Simulation summary

According to LC-ωPBE-D3(BJ)/SMD//B3LYP-D4, the reaction HCl + GaCl2(NH2)(H2O) → NH3 + GaCl3(H2O) in aqueous solution (1 molar in pure water, molecules treated as undissociated, explicit solvent omitted) (remark: checked against only a few measurements) has a Gibbs energy of reaction at 25 °C of -1.8 kJ/mol.